Computed values

Q: What does TASK on r2SCAN+rVV10 geometries give for the Ru(0001)/w-Al0.67Sc0.33N(0001)/Ru(0001) junction in short circuit (8 cation planes thick, ordered alloy with zigzag chains of the rarer cation, hcp Ru strained to fit the film, abrupt single-domain model, with 2/3 N added for each outermost cation at its top interface, polarized toward the top interface) (remark: not checked against measurements)?
A: The change in electron barrier height at the top interface relative to the stoichiometric interface is 0.41 eV.

Task: estimate the PBEsol on r2SCAN+rVV10 geometries result for a shorted capacitor of wurtzite Al0.67Sc0.33N (0001) between W(110) electrodes (8 cation planes thick, ordered alloy with zigzag chains of the rarer cation, bcc W strained to fit the film, abrupt single-domain model, with 1/3 N removed for each outermost cation at its top interface, polarized away from the top interface) (remark: not checked against measurements).
Answer: change in electron barrier height at the top interface relative to the stoichiometric interface -0.02 eV

Q: What does TASK on r2SCAN+rVV10 geometries give for a polar o-phase (Pca21) Hf0.5Zr0.5O2 (111) layer between two grounded Rh (111) contacts (6 cation planes thick, ordered alloy, fcc Rh strained to fit the film, abrupt single-domain model, polarization counted from cubic fluorite, with 1/2 O removed and 1/2 N added for each outermost cation at its top interface, polarized away from the top interface) (remark: not checked against measurements)?
A: The change in electron barrier height at the top interface relative to the stoichiometric interface is -0.23 eV.

Task: estimate the RPBE on r2SCAN+rVV10 geometries result for the short-circuited IrO2(100)/Pca2_1-Hf0.5Zr0.5O2(001)/IrO2(100) heterostructure with each electrode terminated by its O plane (8 cation planes thick, ordered alloy, rutile IrO2 strained to fit the film, abrupt single-domain model, polarization counted from cubic fluorite, with 1/2 O removed and 1/2 F added for each outermost cation at its top interface, polarized toward the top interface) (remark: not checked against measurements; an electrode reconstructed; the film became distorted at an interface; the reference film became distorted at an interface).
Answer: change in electron barrier height at the top interface relative to the stoichiometric interface 0.12 eV

Q: What does TASK on r2SCAN+rVV10 geometries give for a zero-bias MIM junction of FE Hf0.5Zr0.5O2(001) (Pca2_1) with Mo(110) on both sides (8 cation planes thick, ordered alloy, bcc Mo strained to fit the film, abrupt single-domain model, polarization counted from cubic fluorite, with Ta in place of all the outermost cations and 1/2 O added for each outermost cation at its top interface, polarized away from the top interface) (remark: not checked against measurements)?
A: The change in electron barrier height at the top interface relative to the stoichiometric interface is 0.60 eV.

Task: estimate the RPBE on r2SCAN+rVV10 geometries result for tetragonal (P4mm) BaTiO3(001) sandwiched between SrO-terminated SrRuO3(001) electrodes under short-circuit conditions (17 cation planes thick, ending in TiO2, cubic perovskite SrRuO3 strained to fit the film, abrupt single-domain model, with Al in place of all the outermost cations at its top interface, polarized toward the top interface, reached by spontaneous reversal from the opposite polarity) (remark: not checked against measurements; sensitive to spin).
Answer: shift of the top interface's electron barrier from the stoichiometric interface's (with the stoichiometric capacitor polarized the opposite way) 0.16 eV

Q: What does LDA on r2SCAN+rVV10 geometries give for the short-circuited TiN(111)/Pca2_1-Hf0.5Zr0.5O2(001)/TiN(111) heterostructure with each electrode terminated by its N plane (8 cation planes thick, ordered alloy, rock-salt TiN strained to fit the film, abrupt single-domain model, polarization counted from cubic fluorite, with 1/2 O removed for each outermost cation at its top interface, polarized away from the top interface) (remark: not checked against measurements; an electrode reconstructed in the reference capacitor)?
A: The change in electron barrier height at the top interface relative to the stoichiometric interface is -0.23 eV.

Task: estimate the r2SCAN+rVV10 result for the short-circuited TiN(111)/Pca2_1-HfO2(001)/TiN(111) heterostructure with each electrode terminated by its Ti plane (8 cation planes thick, rock-salt TiN strained to fit the film, abrupt single-domain model, polarization counted from cubic fluorite, with 1 O removed for each outermost cation at its top interface, polarized away from the top interface) (remark: not checked against measurements).
Answer: change in electron barrier height at the top interface relative to the stoichiometric interface 0.22 eV

Task: estimate the LDA on r2SCAN+rVV10 geometries result for a shorted capacitor of polar (Pca21) ZrO2 (001) between W(110) electrodes (8 cation planes thick, bcc W strained to fit the film, abrupt single-domain model, polarization counted from cubic fluorite, with 1/2 F added for each outermost cation at its top interface, polarized toward the top interface) (remark: not checked against measurements).
Answer: change in electron barrier height at the top interface relative to the stoichiometric interface -0.15 eV

Task: estimate the r2SCAN+rVV10 result for a shorted capacitor of polar (Pca21) HfO2 (111) between Ru(0001) electrodes (6 cation planes thick, hcp Ru strained to fit the film, abrupt single-domain model, polarization counted from cubic fluorite, with 1/2 N added for each outermost cation at its top interface, polarized toward the top interface) (remark: not checked against measurements).
Answer: change in electron barrier height at the top interface relative to the stoichiometric interface 0.18 eV

Q: What does PBEsol on r2SCAN+rVV10 geometries give for a wurtzite-phase AlN(0001) layer between two platinum (111) contacts held at the same potential (8 cation planes thick, fcc Pt strained to fit the film, abrupt single-domain model, with 2/3 N added for each outermost cation at its top interface, polarized away from the top interface) (remark: not checked against measurements; an electrode reconstructed; an electrode reconstructed in the reference capacitor)?
A: The change in electron barrier height at the top interface relative to the stoichiometric interface is 0.31 eV.

Task: estimate the PBEsol on r2SCAN+rVV10 geometries result for the short-circuited TiN(111)/Pca2_1-ZrO2(001)/TiN(111) heterostructure with each electrode terminated by its Ti plane (8 cation planes thick, rock-salt TiN strained to fit the film, abrupt single-domain model, polarization counted from cubic fluorite, with 1/2 F added for each outermost cation at its top interface, polarized away from the top interface) (remark: not checked against measurements; a band edge is near the Fermi level in r2SCAN+rVV10, so carriers may spill into the film; electrons in the film probably pin an interface's barrier; a band edge is near the Fermi level in r2SCAN+rVV10, so carriers may spill into the film in the reference capacitor; electrons in the film probably pin an interface's barrier in the reference capacitor).
Answer: change in electron barrier height at the top interface relative to the stoichiometric interface -0.07 eV

Q: What does TASK on r2SCAN+rVV10 geometries give for a shorted capacitor of polar (Pca21) Hf0.5Zr0.5O2 (111) between Pt(111) electrodes (6 cation planes thick, ordered alloy, fcc Pt strained to fit the film, abrupt single-domain model, polarization counted from cubic fluorite, with Ta in place of all the outermost cations and 1/2 O added for each outermost cation at its top interface, polarized away from the top interface) (remark: not checked against measurements; an electrode reconstructed; an electrode reconstructed in the reference capacitor)?
A: The change in electron barrier height at the top interface relative to the stoichiometric interface is -0.76 eV.

Q: What does PBEsol on r2SCAN+rVV10 geometries give for a zero-bias MIM junction of FE Hf0.5Zr0.5O2(001) (Pca2_1) with W(110) on both sides (8 cation planes thick, ordered alloy, bcc W strained to fit the film, abrupt single-domain model, polarization counted from cubic fluorite, with 1/6 O added for each outermost cation at its top interface, polarized toward the top interface) (remark: not checked against measurements)?
A: The change in electron barrier height at the top interface relative to the stoichiometric interface is -0.03 eV.

Q: What does RPBE on r2SCAN+rVV10 geometries give for the Pt(001)/P4mm-BaTiO3(001)/Pt(001) junction in short circuit (17 cation planes thick, ending in TiO2, fcc Pt strained to fit the film, abrupt single-domain model, with Sn in place of all the outermost cations at its top interface, polarized toward the top interface, reached by spontaneous reversal from the opposite polarity) (remark: not checked against measurements; carriers spilled into the film in r2SCAN+rVV10, so barriers and fields reflect a pinned band edge, not the interface in the reference capacitor)?
A: The shift of the top interface's electron barrier from the stoichiometric interface's (with the stoichiometric capacitor polarized the opposite way) is 1.10 eV.

Q: What does r2SCAN+rVV10 give for a zero-bias MIM junction of FE ZrO2(111) (Pca2_1) with Ru(0001) on both sides (6 cation planes thick, hcp Ru strained to fit the film, abrupt single-domain model, polarization counted from cubic fluorite, with 1/2 O added for each outermost cation at its top interface, polarized away from the top interface) (remark: not checked against measurements)?
A: The change in electron barrier height at the top interface relative to the stoichiometric interface is 0.49 eV.